Calculated properties

At the HSE06 level, ZrSn2S6 (P-3m1) (at 3 GPa) shows a calculated direct band gap of 2.123 eV. At the PBE level, In2ZnSe2Te2 (C2) shows an atomic volume of 32 A^3/atom. At the PBE+D3(BJ) level, Hf3WS8 (Imm2) shows an atomic volume of 20 A^3/atom. At the PBE0@PBE level, Al2Se3 (R3) shows a calculated direct band gap of 2.745 eV. Measurements on Al2Se3 (defect wurtzite, P63mc) find a band gap of 3.1 eV (300 K).